Simulation summary

With transition-state theory on CCSD(T)//PBE0-D3(BJ), we obtain for the gas-phase reaction SbH2(OSiMe3) → SbH + SiMe3(OH) (remark: not checked against measurements; the products need a change of spin) a log10 of the high-pressure-limit rate constant in s⁻¹ at 200 °C of -9.2, a log10 of the high-pressure-limit rate constant in s⁻¹ at 300 °C of -5.3 and a log10 of the high-pressure-limit rate constant in s⁻¹ at 400 °C of -2.5.
With r2SCAN+rVV10, we obtain for P21/c-phase Hf0.5Zr0.5O2 with 3.12% of cation sites La, 3.12% of cation sites Al and 1.56% of O sites vacant to compensate charge (stress-free, one quasi-random Hf15Zr15LaAlO63 cell) an average Born effective charge of La of 4.32 e, an average Born effective charge of Hf of 5.15 e, an average Born effective charge of Zr of 5.22 e, an average Born effective charge of Al of 3.50 e and an average Born effective charge of O of -2.59 e.
Calculations on CH3CH2CH* on Si-terminated TiSi(210) (cell axes b < c < a) with rev-vdW-DF2 yield a shortest interfacial C–Si bond, adsorbate C to surface Si of 1.89 Å, a shortest interfacial C–Ti bond, adsorbate C to surface Ti of 2.20 Å, a shortest interfacial H–Ti bond, adsorbate H to surface Ti of 2.01 Å, a maximum C–H bond distance in the adsorbate of 1.15 Å and a length of the longest C-C bond within the adsorbed species of 1.53 Å.
With DD-PBE0, we obtain for one F atom replacing one O atom in amorphous In-Ga-Zn oxide (In:Ga:Zn atomic ratio 4:1:1) (at an O site originally bonded to Ga at 1.85 Å, Ga at 1.87 Å, In at 2.13 Å, Fermi level at the conduction band minimum, against ½F2 and ½O2) (remark: a learned potential made the glass; not checked against measurements; one site in one model) a formation energy in charge state +1 of -0.50 eV.
With scalar-relativistic r2SCAN, we obtain for an isolated Cl⁰–Tc⁰ atom pair (lowest electronic state found, head-on collision, by centre-of-mass energy) (remark: not checked against measurements) a distance of closest approach at 300 eV of 0.794 Å, a distance of closest approach at 1000 eV of 0.550 Å and a distance of closest approach at 3000 eV of 0.3767 Å.
Calculations on Mn_Hf in m-HfO2 (net spin 3 μB at charge 0 and 4 μB at charge -1) with HISS (remark: such values missed their lab check) yield a Franck–Condon relaxation energy in charge state 0 after a vertical transition from charge state -1 of 1.31 eV, a HR factor, q = 0, starting at the q = -1 geometry of 30, an effective vibrational energy ħΩ of the charge 0 state along the 0/-1 configuration coordinate of 39 meV, a Franck–Condon relaxation energy in charge state -1 after a vertical transition from charge state 0 of 1.49 eV, a HR factor, q = -1, starting at the q = 0 geometry of 36 and an effective vibrational energy ħΩ of the charge -1 state along the 0/-1 configuration coordinate of 38 meV.
With ωB97M-V/SMD//B3LYP-D4 with no outer waters, we obtain for aqueous [Mn(NH3)2(H2O)4]³⁺ (octahedral, quintet) an IAO partial charge of Mn of 1.72 e, an average intrinsic atomic orbital (IAO) charge per ammonia ligand of 0.33 e, a mean IAO partial charge on the H₂O ligands of 0.15 e, an IAO partial charge of the most positively charged hydrogen atom of 0.460 e and a spin density condensed to the manganese atom of 3.98.
With HSE06 on r2SCAN geometries, we obtain for an O atom (bonded to 1 In, 1 Ga and 2 Zn; to 1 Ga and 2 Zn without the defect; 3.51 Å from the defect) at an O vacancy holding two H (charge +2; as one H on metal and a hydroxyl; the missing O was bonded to 3 In; nearest metals In at 2.1 Å, In at 2.5 Å, Zn at 2.8 Å, In at 2.9 Å and Zn at 3.4 Å) in amorphous multicomponent oxide with In, Ga and Zn cations in a mole ratio of 4:2:3 (remark: such values missed their lab check; a learned potential made the glass) a ¹⁷O quadrupole coupling C_Q (eQV_zz/h) of -3.02 MHz.
Calculations on the reaction Si2H6(g) + H* → SiH3* + SiH4(g) (exchange with a surface group; the molecule's Si atom gives one of its own H atoms to the leaving group, and takes the surface's) at a surface Si atom on Si(001)-(2×1)-H surface with the in-plane lattice strained +1.5% from its unstrained value (2.44 nm² cell) with RPBE//r2SCAN+rVV10 (remark: not checked against measurements) yield an adsorption energy prior to reaction, negative for binding of 0.37 eV, an energy of the separated products relative to the separated reactants of -0.11 eV, an E_rxn with the gaseous product still adsorbed, relative to the separated reactants of 0.09 eV and an E_des of the gaseous product of -0.20 eV.
With ωB97M-V/SMD//B3LYP-D4 with 12 explicit outer waters, we obtain for the [PbCl4]²⁻ dianion in the aqueous phase (seesaw, singlet) (remark: a species may have a lower form) a combined IAO charge of all outer-sphere H2O molecules of -0.45 e.
With B3LYP-D4/C-PCM, we obtain for the first intermediate in the aqueous cleavage of the Si-O bond of Si(OH)3-OSiH3 (a cluster model of SiO2) by HF with H3PO4 (3 further explicit waters, etchant at 1 mol/L, its parts already together, associative path; at this point: adduct) a Si(central)–O(leaving) bond length of 1.783 Å, a new Si–F bond length of 1.715 Å and an angle of the new bond relative to the bond to the leaving group of 178 °.
With PBE0-D3(BJ)//ωB97X-D3(BJ), we obtain for gaseous ScCp2 (name: bis(cyclopentadienyl)scandium) (remark: not checked against measurements) an IE_v of 5.27 eV and an adiabatic ionization potential of 5.16 eV.